Compound  Case  Theory  Remark  Result
amorphous In-Ga-Zn-O (In:Ga:Zn = 1:1:4)  Zn atom (bonded to 4 O at 1.95 to 2.05 Å), defect-free, quenched sample 1  r2SCAN with semicore states  such values missed their lab check; a learned potential made the glass  quadrupole coupling C_Q of ⁶⁷Zn 19.2 MHz
amorphous InGaZnO4  Zn atom (bonded to 5 O; 2.47 Å from the defect) at interstitial H (charge -1; as a hydroxyl; nearest metals Zn at 2.5 Å, Zn at 2.5 Å, Ga at 2.7 Å, In at 2.9 Å and Ga at 3.0 Å)  r²SCAN  such values missed their lab check; a learned potential made the glass; it may ionize in a larger cell; metals trap two of the electrons, and in HSE06 such forms are almost never as stable as charge +1  quadrupole coupling C_Q of ⁶⁷Zn -30.5 MHz; field-gradient asymmetry η 0.48
amorphous In-Ga-Zn-O (In:Ga:Zn = 2:1:1)  Zn atom (bonded to 4 O at 1.92 to 2.11 Å), defect-free, quenched sample 7  r²SCAN  such values missed their lab check; a learned potential made the glass  quadrupole coupling C_Q of ⁶⁷Zn 22.3 MHz; field-gradient asymmetry η 0.83
amorphous In-Zn-O with In:Zn = 1:1  Zn atom (bonded to 4 O; 2.76 Å from the defect) at interstitial H (charge -1; as H on metal; nearest metals In at 2.0 Å, In at 2.0 Å, Zn at 2.8 Å, In at 2.9 Å and In at 3.8 Å)  LAK on r2SCAN geometries  such values missed their lab check; a learned potential made the glass; usually not the lowest form at this charge  quadrupole coupling C_Q of ⁶⁷Zn -20.5 MHz
amorphous Ga-Zn oxide (Ga:Zn = 1:5)  Zn atom (bonded to 4 O; 3.46 Å from the defect) at interstitial H (charge -1; as H on metal; nearest metals Zn at 1.6 Å, Zn at 2.7 Å, Zn at 2.8 Å, Zn at 3.0 Å and Zn at 3.2 Å)  LAK on r2SCAN geometries  such values missed their lab check; a learned potential made the glass; usually not the lowest form at this charge; includes a lasting rearrangement of the glass; the sign means little, as η is near 1  quadrupole coupling C_Q of ⁶⁷Zn 17.8 MHz
amorphous In-Ga-Zn-O (In:Ga:Zn = 4:2:3)  Zn atom (bonded to 4 O; 2.69 Å from the defect) at interstitial H (charge +1; as a hydroxyl; nearest metals Ga at 2.4 Å, Zn at 2.5 Å, In at 2.5 Å, Zn at 2.7 Å and In at 2.7 Å)  r²SCAN  such values missed their lab check; a learned potential made the glass  quadrupole coupling C_Q of ⁶⁷Zn 25.9 MHz; field-gradient asymmetry η 0.80
amorphous In-Ga-Zn-O (In:Ga:Zn = 1:3:6)  Zn atom (bonded to 4 O; 2.70 Å from the defect) at interstitial H (charge -1; as H on metal; nearest metals Zn at 1.7 Å, Zn at 1.7 Å, Ga at 2.6 Å, Zn at 2.7 Å and Ga at 3.0 Å)  HSE06 on r2SCAN geometries  such values missed their lab check; a learned potential made the glass; usually not the lowest form at this charge  quadrupole coupling C_Q of ⁶⁷Zn 33.6 MHz
amorphous In-Ga-Zn oxide (In:Ga:Zn = 1:1:2)  Zn atom (bonded to 4 O; 3.64 Å from the defect) at an O vacancy holding one H (charge +1; as H on metal; the missing O was bonded to 2 Ga and 1 Zn; nearest metals Ga at 1.7 Å, Ga at 1.9 Å, Zn at 2.0 Å, In at 3.2 Å and Zn at 3.4 Å)  HSE06 on r2SCAN geometries  such values missed their lab check; a learned potential made the glass  quadrupole coupling C_Q of ⁶⁷Zn 12.8 MHz
amorphous In-Zn-O with In:Zn = 1:3  Zn atom (bonded to 4 O; 3.57 Å from the defect) at an O vacancy holding one H (charge -1; as H on metal; the missing O was bonded to 1 In and 3 Zn; nearest metals Zn at 2.0 Å, Zn at 2.1 Å, Zn at 2.4 Å, In at 2.5 Å and Zn at 3.1 Å)  HSE06 on r2SCAN geometries  such values missed their lab check; a learned potential made the glass; it may ionize in a larger cell; metals trap two of the electrons, and in HSE06 such forms are almost never as stable as charge +1; includes a lasting rearrangement of the glass  quadrupole coupling C_Q of ⁶⁷Zn 42.6 MHz
amorphous In-Ga-Zn oxide (In:Ga:Zn = 5:1:6)  Zn atom (bonded to 5 O; 2.44 Å from the defect) at interstitial H (charge +1; as a hydroxyl; nearest metals Zn at 2.2 Å, Zn at 2.3 Å, Zn at 2.4 Å, In at 2.8 Å and In at 2.9 Å)  HSE06 on r2SCAN geometries  such values missed their lab check; a learned potential made the glass  quadrupole coupling C_Q of ⁶⁷Zn 14.0 MHz
amorphous In-Ga-Zn oxide (In:Ga:Zn = 3:1:2)  Zn atom (bonded to 5 O; 2.51 Å from the defect) at interstitial H (charge -1; as a hydroxyl; nearest metals Zn at 2.4 Å, Zn at 2.4 Å, Zn at 2.5 Å, In at 2.8 Å and In at 2.9 Å)  LAK on r2SCAN geometries  such values missed their lab check; a learned potential made the glass; metals trap two of the electrons, and in HSE06 such forms are almost never as stable as charge +1  quadrupole coupling C_Q of ⁶⁷Zn 17.1 MHz
amorphous In-Ga-Zn oxide (In:Ga:Zn = 3:1:1)  Zn atom (bonded to 4 O; to 5 O without the defect; 2.58 Å from the defect) at an O vacancy holding one H (charge +1; as H on metal; the missing O was bonded to 2 In and 2 Zn; nearest metals Zn at 1.8 Å, In at 2.2 Å, Zn at 2.6 Å, In at 3.1 Å and Ga at 3.1 Å)  LAK on r2SCAN geometries  such values missed their lab check; a learned potential made the glass  quadrupole coupling C_Q of ⁶⁷Zn 11.1 MHz